Relaxed structures from a DFT study of these cases:
- Sn on Ga's site with added H near the interface of amorphous HfO2 on amorphous InGa3Zn2O8
- Sn on Ga's site near the interface of amorphous HfO2 on amorphous InGa3Zn2O8

They can include metastable forms and reference structures, such as a clean host or a free molecule. Learned potentials proposed many of the starting structures, and made any amorphous part.

A periodic cell (Ga29HHf40In10O160SnZn20, charge +1, net moment 1 μB), relaxed in HSE06:
261
Lattice="11 0 0 0 11 0 0 0 25.96" pbc="T T T"
O 6.286 8.399 0.011
Ga 0.849 4.867 0.193
O 0.571 1.296 0.325
Ga 1.798 9.317 0.543
O 4.306 10.963 0.638
O 4.491 5.748 0.727
O 0.579 7.973 0.8
O 3.437 8.441 0.911
Zn 4.743 1.873 0.962
O 10.249 5.831 0.953
In 9.686 2.432 1.061
O 7.672 9.947 1.345
Zn 7.256 0.839 1.726
O 1.798 5.479 1.705
O 7.153 5.835 1.713
Zn 7.06 7.939 1.775
In 9.736 9.798 1.844
O 0.954 10.325 1.9
Ga 1.34 1.254 2.073
O 3.095 1.975 2.108
O 6.201 2.566 2.146
Zn 5.7 4.527 2.075
Ga 4.495 9.735 2.062
O 0.539 2.984 2.34
Ga 0.476 6.746 2.285
O 9.015 7.754 2.338
O 9.319 0.845 2.444
O 8.867 3.702 2.545
Ga 8.859 5.582 2.535
In 3.446 6.706 2.458
Zn 2.568 3.781 2.64
O 5.209 8.027 2.836
O 5.731 0.013 2.98
O 1.677 7.833 3.166
O 4.2 4.768 3.32
O 3.285 10.176 3.367
Zn 4.012 0.997 3.625
Zn 7.531 2.855 3.638
O 10.548 5.753 3.559
Ga 1.492 9.661 3.665
Ga 0.108 4.013 3.841
O 1.13 0.709 4.036
O 10.218 9.61 4.005
O 8.104 6.017 4.303
In 10.038 0.753 4.452
O 1.837 4.13 4.539
In 8.991 7.908 4.483
Ga 6.716 10.637 4.452
Ga 5.467 7.838 4.666
O 7.086 8.882 4.675
O 3.424 6.708 4.762
O 7.977 0.964 4.906
O 10.183 2.866 4.943
O 6.538 3.552 5.088
Ga 3.418 4.889 5.096
O 3.66 1.919 5.219
O 1.591 9.308 5.511
Ga 7.13 5.175 5.591
O 5.909 6.514 5.831
Ga 2.676 7.921 5.883
O 4.38 8.746 5.939
O 5.85 0.264 5.964
In 1.892 1.198 5.957
Zn 5.053 2.802 6.155
O 10.695 0.291 6.512
O 9.664 7.845 6.461
Zn 10.945 9.316 6.483
Ga 7.427 1.11 6.729
Ga 10.385 3.271 6.698
O 4.037 4.426 6.788
Ga 4.693 10.276 6.914
O 10.591 5.046 6.95
O 7.993 4.997 7.239
O 1.001 2.554 7.281
O 3.092 0.055 7.382
O 9.021 2.255 7.507
Ga 9.177 6.395 7.494
O 2.081 7.222 7.491
Zn 5.659 7.465 7.464
O 6.296 2.274 7.611
O 8.164 10.73 7.792
Zn 1.053 5.61 7.933
Ga 9.815 0.572 8.146
O 5.669 9.387 8.194
O 7.474 7.378 8.373
O 0.592 9.658 8.396
Ga 4.249 4.619 8.684
In 7.738 3.49 8.759
Ga 7.538 9.24 8.782
O 4.593 6.571 8.878
Ga 2.266 10.331 8.859
Zn 1.698 2.498 8.992
O 10.339 6.523 9.023
O 3.707 2.851 9.144
H 4.404 9.182 9.092
Ga 2.864 7.256 9.212
Zn 5.465 1.75 9.264
O 2.354 5.385 9.437
Ga 10.838 8.316 9.379
O 3.462 9.03 9.422
O 6.013 4.508 9.508
O 9.228 9.008 9.731
O 9.868 0.98 9.917
O 1.835 0.637 10.029
In 6.498 6.476 10.109
O 7.219 1.964 10.223
O 4.627 0.5 10.377
O 1.34 7.853 10.393
O 8.886 4.097 10.479
Ga 9.688 5.728 10.633
O 6.873 9.286 10.579
O 1.185 3.075 10.76
Zn 0.26 0.308 11.107
In 3.274 1.958 11.132
O 8.34 6.809 11.127
Ga 8.374 0.781 11.182
Ga 1.909 4.764 11.221
Ga 5.592 10.376 11.417
O 3.57 4.075 11.63
O 0.174 5.378 11.639
Ga 8.438 8.685 11.553
Zn 7.44 3.342 11.773
O 5.447 6.552 11.869
O 9.496 10.27 11.89
In 10.532 3.014 12.239
O 6.851 0.323 12.396
Sn 1.331 8.283 12.432
Ga 4.877 4.964 12.509
O 4.613 9.328 12.502
O 8.711 1.998 12.565
O 2.235 6.515 12.842
O 0.414 1.139 12.887
O 3.303 1.175 12.992
O 6.158 3.78 13.098
Zn 5.91 7.971 13.188
O 10.664 7.55 13.284
O 7.786 8.367 13.252
O 1.281 3.716 13.416
Zn 10.168 10.626 13.609
O 9.692 4.353 13.697
Zn 3.651 10.333 13.748
Hf 0.307 5.58 13.802
Hf 1.944 1.974 14.232
O 2.264 8.757 14.243
Hf 7.254 1 14.26
O 4.285 5.305 14.267
Zn 9.012 7.651 14.543
Hf 3.235 6.968 14.755
O 8.689 10.858 14.929
O 5.038 7.883 14.953
O 5.673 1.982 15.128
Hf 5.372 3.937 15.25
O 0.172 10.506 15.202
O 1.649 5.774 15.315
O 6.001 10.562 15.258
O 2.923 0.095 15.397
O 8.562 2.336 15.36
O 10.064 6.081 15.491
O 3.155 2.977 15.554
O 7.059 5.055 15.616
Hf 8.938 4.306 15.688
O 0.686 1.946 15.84
Hf 9.918 0.946 16.178
O 8.027 8.008 16.172
Hf 1.501 9.487 16.214
Hf 4.64 0.668 16.416
Hf 6.179 8.829 16.419
O 2.675 7.707 16.641
O 10.962 8.151 16.833
O 10.927 4.122 16.919
Hf 0.621 6.22 17.028
Hf 1.851 3.049 17.198
O 5.305 4.078 17.23
O 4.669 9.827 17.455
O 5.475 7.28 17.633
O 9.942 10.479 17.621
O 8.444 4.414 17.652
O 6.018 1.218 17.785
O 3.491 1.861 17.921
O 9.523 1.924 17.938
Hf 6.787 5.644 17.884
Hf 9.069 8.585 17.85
O 2.098 10.203 17.919
O 2.11 4.918 17.994
O 7.309 9.673 18.069
Hf 3.645 8.134 18.455
O 1.029 1.848 18.673
O 8.184 6.903 18.725
Hf 10.056 3.731 18.847
Hf 5.28 2.865 18.906
O 10.734 5.83 18.862
O 1.674 7.63 19.084
Hf 10.163 0.55 19.312
Hf 6.564 0.093 19.435
Hf 2.68 0.543 19.394
O 6.101 4.782 19.529
O 10.089 8.455 19.627
O 3.823 6.459 19.658
O 6.971 2.164 19.895
Hf 1.774 5.715 19.921
O 3.479 9.499 20.035
O 4.67 1 20.058
O 8.822 4.566 20.186
O 0.821 10.799 20.228
O 8.469 10.884 20.227
O 0.711 4.003 20.307
Hf 9.437 6.513 20.445
O 9.868 2.19 20.513
O 4.16 3.482 20.471
Hf 0.872 8.8 20.598
O 6.231 9.844 21.057
O 2.367 1.669 21.169
Hf 4.718 5.36 21.213
O 0.379 6.803 21.302
Hf 7.658 3.357 21.355
O 8.093 7.714 21.378
Hf 0.577 2.423 21.543
O 2.648 5.635 21.748
Hf 4.41 9.088 21.872
Hf 8.184 9.65 21.897
O 6.601 4.934 22.047
O 5.319 7.225 22.011
O 10.323 9.506 22.011
Hf 4.21 2.052 22.054
O 2.309 8.461 22.104
O 9.089 5.643 22.424
O 6.224 2.196 22.531
O 4.201 10.994 22.534
O 4.211 4.009 22.927
O 8.68 2.85 23.014
Hf 7.244 6.69 22.958
Hf 1.639 6.797 23.088
O 0.443 0.984 23.229
O 0.46 3.543 23.158
O 7.282 8.709 23.554
O 8.727 10.777 23.564
Hf 10.727 10.202 23.826
Hf 9.618 4.435 23.943
O 0.341 8.225 23.991
O 4.285 8.937 24.014
O 3.162 1.733 24.061
Hf 7.085 2.212 24.427
O 3.107 6.383 24.406
O 0.315 5.814 24.521
O 5.797 5.986 24.483
Hf 3.911 10.868 24.559
O 6.065 0.318 24.667
Hf 1.25 2.221 24.667
O 8.531 6.465 24.703
Hf 4.123 4.506 24.814
O 1.903 10.273 24.955
O 8.04 3.887 25.168
Hf 7.505 9.995 25.185
O 5.407 3.026 25.42
Hf 10.195 7.367 25.408
Hf 4.635 7.473 25.363
O 10.672 3.506 25.545
O 2.318 3.848 25.495
O 9.622 9.406 25.567
Zn 7.188 5.472 25.812
O 8.177 1.24 25.894

A periodic cell (Ga29HHf40In10O160SnZn20), relaxed in HSE06:
261
Lattice="11 0 0 0 11 0 0 0 25.96" pbc="T T T"
O 6.293 8.392 0.012
Ga 0.853 4.871 0.186
O 0.572 1.298 0.328
Ga 1.802 9.313 0.543
O 4.318 10.957 0.64
O 4.497 5.75 0.723
O 0.589 7.965 0.799
O 3.44 8.437 0.91
Zn 4.746 1.871 0.962
O 10.25 5.83 0.952
In 9.693 2.428 1.065
O 7.667 9.949 1.347
Zn 7.258 0.839 1.73
O 1.802 5.477 1.7
O 7.156 5.83 1.71
Zn 7.06 7.936 1.78
In 9.73 9.799 1.847
O 0.948 10.32 1.894
Ga 1.339 1.249 2.078
O 3.095 1.969 2.105
O 6.208 2.555 2.144
Zn 5.713 4.515 2.074
Ga 4.5 9.73 2.064
O 0.542 2.981 2.349
Ga 0.48 6.738 2.285
O 9.015 7.752 2.335
O 9.318 0.844 2.454
O 8.863 3.696 2.538
Ga 8.86 5.575 2.534
In 3.454 6.699 2.451
Zn 2.567 3.776 2.635
O 5.217 8.026 2.829
O 5.729 0.008 2.994
O 1.677 7.824 3.172
O 4.208 4.751 3.305
O 3.274 10.168 3.352
Zn 4.004 0.984 3.626
Zn 7.545 2.843 3.644
O 10.547 5.745 3.556
Ga 1.479 9.655 3.661
Ga 0.115 4.008 3.857
O 1.131 0.702 4.033
O 10.224 9.601 3.996
O 8.1 6.007 4.297
In 10.044 0.737 4.467
O 1.848 4.149 4.529
In 8.996 7.897 4.483
Ga 6.716 10.632 4.465
O 3.46 6.706 4.734
Ga 5.471 7.832 4.665
O 7.093 8.875 4.662
O 7.988 0.946 4.926
O 10.178 2.851 4.939
O 6.527 3.546 5.067
Ga 3.442 4.882 5.086
O 3.659 1.892 5.225
O 1.589 9.306 5.504
Ga 7.125 5.162 5.587
O 5.922 6.517 5.834
Ga 2.686 7.918 5.851
O 4.382 8.754 5.916
O 5.867 0.247 5.986
In 1.896 1.157 5.971
Zn 5.067 2.766 6.156
O 10.714 0.275 6.529
O 9.663 7.83 6.455
Zn 10.959 9.289 6.514
Ga 10.382 3.245 6.701
Ga 7.457 1.071 6.762
O 4.068 4.405 6.763
O 10.573 5.03 6.892
Ga 4.702 10.256 6.931
O 7.984 4.974 7.231
O 1.018 2.558 7.258
O 3.095 0.027 7.386
O 2.09 7.188 7.431
O 9.044 2.221 7.536
Ga 9.162 6.378 7.491
Zn 5.665 7.447 7.479
O 6.316 2.249 7.61
O 8.203 10.694 7.817
Zn 1.047 5.585 7.86
Ga 9.856 0.533 8.197
O 5.697 9.36 8.186
O 7.481 7.353 8.383
O 0.59 9.635 8.413
Ga 4.225 4.588 8.671
In 7.739 3.475 8.762
Ga 7.566 9.211 8.814
O 4.581 6.546 8.869
Ga 2.271 10.31 8.876
Zn 1.675 2.441 8.985
O 10.313 6.473 9
O 3.711 2.809 9.126
H 4.409 9.163 9.094
Ga 2.842 7.223 9.179
Zn 5.473 1.734 9.271
O 2.358 5.29 9.322
Ga 10.876 8.255 9.403
O 3.466 9.003 9.396
O 5.998 4.48 9.499
O 9.261 8.953 9.771
O 1.833 0.633 10.018
O 9.93 0.918 9.97
In 6.484 6.443 10.112
O 7.237 1.937 10.215
O 1.377 7.691 10.312
O 4.625 0.485 10.377
O 8.865 4.089 10.477
Ga 9.672 5.719 10.63
O 6.88 9.293 10.591
O 1.155 3.049 10.738
In 3.262 1.953 11.116
Ga 1.864 4.742 11.102
O 8.314 6.783 11.141
Zn 0.319 0.14 11.195
Ga 8.389 0.774 11.203
Ga 5.593 10.38 11.437
O 3.524 4.109 11.584
O 0.18 5.372 11.607
Ga 8.428 8.662 11.585
Zn 7.415 3.336 11.772
O 5.411 6.562 11.85
O 9.396 10.277 11.943
In 10.53 3.012 12.252
O 6.816 0.362 12.414
Sn 1.275 8.482 12.396
Ga 4.823 4.981 12.494
O 4.601 9.349 12.524
O 8.69 2.018 12.579
O 0.395 1.156 12.919
O 2.174 6.67 12.895
O 3.29 1.206 12.989
O 6.108 3.79 13.073
Zn 5.867 7.965 13.188
O 10.614 7.572 13.272
O 7.737 8.346 13.267
O 1.272 3.738 13.411
Zn 10.168 10.621 13.625
O 9.69 4.404 13.671
Zn 3.583 10.347 13.739
Hf 0.322 5.654 13.763
Hf 1.933 2.014 14.226
O 4.26 5.336 14.246
Hf 7.257 1.026 14.26
O 2.267 8.821 14.353
Zn 9.015 7.664 14.529
Hf 3.191 7.012 14.744
O 8.681 10.88 14.947
O 5.028 7.887 14.969
O 5.676 2.007 15.132
Hf 5.339 3.961 15.234
O 0.157 10.525 15.235
O 1.646 5.775 15.308
O 6.01 10.58 15.268
O 2.919 0.165 15.411
O 8.581 2.365 15.357
O 10.082 6.094 15.502
O 3.154 3.028 15.557
O 7.047 5.067 15.597
Hf 8.937 4.343 15.652
O 0.689 1.968 15.849
Hf 9.917 0.971 16.181
O 8.033 8.015 16.174
Hf 1.498 9.502 16.216
Hf 4.647 0.672 16.404
Hf 6.18 8.833 16.399
O 2.635 7.676 16.686
O 10.958 8.17 16.85
O 10.943 4.133 16.933
Hf 0.633 6.239 17.012
Hf 1.857 3.067 17.197
O 5.31 4.094 17.223
O 4.672 9.829 17.44
O 8.454 4.443 17.631
O 5.482 7.295 17.64
O 9.937 10.499 17.636
O 6.02 1.23 17.791
Hf 9.069 8.599 17.849
O 3.497 1.879 17.928
O 9.519 1.942 17.949
Hf 6.788 5.658 17.867
O 2.133 10.198 17.937
O 2.118 4.928 18.008
O 7.308 9.686 18.075
Hf 3.646 8.154 18.449
O 1.033 1.852 18.684
O 8.186 6.918 18.728
Hf 10.055 3.754 18.829
Hf 5.285 2.88 18.895
O 10.745 5.853 18.865
O 1.679 7.657 19.122
Hf 10.168 0.569 19.317
Hf 6.571 0.104 19.434
Hf 2.685 0.552 19.389
O 6.098 4.802 19.517
O 10.084 8.47 19.638
O 3.826 6.472 19.66
O 6.975 2.181 19.896
Hf 1.775 5.733 19.916
O 3.508 9.513 20.045
O 4.677 1.011 20.064
O 8.816 4.582 20.172
O 0.825 10.811 20.236
O 8.473 10.9 20.239
O 0.709 4.02 20.311
Hf 9.438 6.523 20.434
O 9.863 2.209 20.524
O 4.168 3.49 20.469
Hf 0.864 8.814 20.609
O 6.24 9.853 21.064
O 2.373 1.679 21.178
Hf 4.722 5.369 21.197
O 0.372 6.815 21.317
Hf 7.677 3.363 21.352
O 8.1 7.72 21.386
Hf 0.583 2.44 21.535
O 2.652 5.644 21.747
Hf 4.42 9.096 21.867
Hf 8.187 9.658 21.899
Hf 4.221 2.057 22.046
O 6.604 4.937 22.037
O 5.326 7.23 22.011
O 10.321 9.518 22.024
O 2.312 8.473 22.111
O 9.085 5.631 22.421
O 4.21 0.001 22.538
O 6.234 2.201 22.535
O 4.214 4.01 22.924
O 8.687 2.848 23.022
Hf 7.246 6.689 22.952
Hf 1.643 6.806 23.082
O 0.444 0.988 23.234
O 0.465 3.546 23.162
O 7.284 8.713 23.558
O 8.725 10.783 23.573
Hf 10.726 10.211 23.834
Hf 9.621 4.437 23.943
O 0.342 8.233 23.998
O 4.289 8.941 24.018
O 3.166 1.736 24.069
Hf 7.093 2.213 24.426
O 3.11 6.384 24.406
O 0.317 5.819 24.519
O 5.8 5.985 24.479
Hf 3.916 10.872 24.56
O 6.069 0.321 24.671
Hf 1.253 2.223 24.666
O 8.535 6.468 24.699
Hf 4.127 4.506 24.809
O 1.907 10.277 24.96
O 8.041 3.893 25.166
Hf 7.504 9.994 25.187
O 5.41 3.028 25.423
Hf 10.197 7.37 25.41
Hf 4.638 7.474 25.359
O 10.675 3.508 25.548
O 2.321 3.851 25.493
O 9.622 9.407 25.575
Zn 7.189 5.478 25.808
O 8.184 1.243 25.897
